[HSE06-D3(BJ)//r²SCAN+rVV10] Si(111) terminated with one H per outermost Si atom, etch step (*Si)3SiH + H2O(g) + H2O(g) → (*Si)2SiH(OH) + *SiH + H2O(g) (H2O breaking the Si-Si back bond, with a second H2O as the proton's relay), 1.15 nm² cell (remark: not checked against measurements): coadsorption energy of the two molecules before reaction (negative = bound) = -0.46 eV, energy change of reaction, separated reactants to products after desorption = 0.24 eV, final-state energy before desorption, relative to the separated reactants = -0.14 eV, product desorption energy = 0.38 eV
[rev-vdW-DF2//r²SCAN+rVV10] AlN(0001) with 0.75 ML NH₂ and 0.25 ML NH₃ on the top-layer Al sites, etch step *Al + *NH2 + HF(g) + H2O(g) → *Al-F + H2O(g) + NH3(g) (HF turning NH2 into NH3, with H2O as the proton's relay), 1.00 nm² cell (remark: not checked against measurements; the polar slab has an unscreened field): coadsorption energy E_coads of both reactant molecules (negative = bound) = -1.02 eV, ΣE(isolated products) − ΣE(isolated reactants) = -1.66 eV, adsorbed product complex energy with respect to the isolated reactants = 0.35 eV
[HSE06-D3(BJ)//r²SCAN+rVV10 with a ωB97M-V cluster correction] (0001) surface of β-Si₃N₄ terminated by NH₂ (6.0 nm⁻²) and NH (6.0 nm⁻²), etch step (*N)2(*NH)SiBr + HF(g) + H2O(g) → (*N)2(*NH)SiF + HBr(g) + H2O(g) (HF replacing Br, with H2O as the proton's relay), 1.50 nm² cell (remark: not checked against measurements): coadsorption energy E_coads of both reactant molecules (negative = bound) = -1.09 eV, ΣE(isolated products) − ΣE(isolated reactants) = -0.47 eV, adsorbed product complex energy with respect to the isolated reactants = -1.18 eV, energy change on desorption of both gaseous product molecules = 0.71 eV
[HSE06-D3(BJ)//r²SCAN+rVV10] α-cristobalite SiO2(101) with 4.9 single silanols per nm², reaction O-H* + SiMe3(OMe) + NH3 → O-SiMe3* + MeOH + NH3 (first ligand exchange), 1.63 nm² cell (remark: not checked against measurements): coadsorption energy of the two molecules prior to reaction (negative when bound) = -1.57 eV, energy change on going from the separated reactants to the separated products = -0.46 eV, reaction energy from separated reactants to separated products, best site found = -0.59 eV, product-complex energy relative to the separated reactants (products adsorbed, not yet desorbed) = -1.49 eV, energy change on desorption of both gaseous reaction products = 1.02 eV
[rev-vdW-DF2//r²SCAN+rVV10] (100)-oriented Si₀.₅Ge₀.₅ with every surface dimer passivated as Si–OH and Ge–H, on alternate sides of the dimer row, etch step (*Ge)(*GeH)(*Si)Si(OH) + HF(g) + HF(g) → (*GeH)(*Si)SiF(OH) + *GeH + HF(g) (HF breaking the Si-Ge back bond, with a second HF as the proton's relay), at the Si that starts bonded to O at 1.66, Si at 2.36, Ge at 2.39 and Ge at 2.47 Å, whose 2.39 Å bond breaks, 1.22 nm² cell (remark: not checked against measurements; one random arrangement of the alloy): coadsorption energy E_coads of both reactant molecules (negative = bound) = -1.38 eV, ΣE(isolated products) − ΣE(isolated reactants) = -0.49 eV, ΔE_rxn (separated reactants → separated products, best site found) = -0.62 eV, adsorbed product complex energy with respect to the isolated reactants = -1.00 eV, desorption energy of the gas-phase product = 0.52 eV
[HSE06-D3(BJ)//r²SCAN+rVV10] amorphous HfO₂ with 6.7 F/nm², etch step *HfF4 + *O + HF(g) + HF(g) → *HfF4-F + *O-H + HF(g) (HF splitting its H-F bond over HfF4 and O, with a second HF as the proton's relay), at a site where one Hf atom starts bonded to O at 1.96, O at 2.03, O at 2.03, F at 2.16, F at 2.18, F at 2.25, F at 2.43 Å, 1.19 nm² cell (remark: not checked against measurements; one patch of a glass that a learned potential made; one site of one small amorphous model; the surface is metastable, as it has a lower form): coadsorption energy of the two molecules before reaction (negative = bound) = -1.55 eV
[HSE06-D3(BJ)//r²SCAN+rVV10 with a CCSD(T) cluster correction] Ge(100)-(2×1), with one H on each dimer atom, etch step (*Ge)2(*GeH)GeH + HF(g) + NH3(g) → (*Ge)2(*GeH)GeF + H2(g) + NH3(g) (HF replacing H, with NH3 as the proton's relay), 1.28 nm² cell (remark: not checked against measurements): coadsorption energy E_coads of both reactant molecules (negative = bound) = -0.79 eV, ΣE(isolated products) − ΣE(isolated reactants) = -0.22 eV, adsorbed product complex energy with respect to the isolated reactants = -0.68 eV, energy change on desorption of both gaseous product molecules = 0.47 eV
[ωB97M-V//r²SCAN+rVV10] anatase TiO₂(001) hydroxylated to 4.7 terminal OH per nm², etch step *Ti + *OH + HF(g) + HF(g) → *Ti-F + HF(g) + H2O(g) (HF turning OH into H2O, with a second HF as the proton's relay), 1.28 nm² cell (remark: not checked against measurements): coadsorption energy of the two molecules before reaction (negative = bound) = -1.08 eV, overall reaction energy at the most favorable site found, separated reactants to separated products = -0.46 eV
[HSE06-D3(BJ)//r²SCAN+rVV10] chlorinated (0001) surface of α-Al₂O₃ bearing 5.1 terminal chlorine atoms and 5.1 bridging OH groups per square nanometer, etch step *AlCl + *OH + HF(g) + HF(g) → *AlCl-F + HF(g) + H2O(g) (HF turning OH into H2O, with a second HF as the proton's relay), 1.37 nm² cell (remark: not checked against measurements): coadsorption energy E_coads of both reactant molecules (negative = bound) = -0.83 eV, ΣE(isolated products) − ΣE(isolated reactants) = -0.03 eV